Simulation summary

Calculations on a P-on-S substitution in MgBe2S3 in Cc, monoclinic with the study of a defect (r2SCAN, against HSE06's band edges) yield a defect formation energy E_f (EF at midgap, most favorable chemical potentials) of 1.15 eV.